r2SCAN+rVV10 gives Cl/GaAs(110) (single adatom, bare surface) a distance to the closest Ga atom at the transition state for the easiest surface hop of 2.75 Å, an adatom z coordinate at the saddle point of the easiest hop, with the clean surface's topmost atom at z = 0 of 0.88 Å, a Bader charge at the saddle point of the lowest-barrier hop of -0.63 e and an absolute Hirshfeld spin moment of the adatom at the saddle point of the easiest hop of 0.13 μ_B.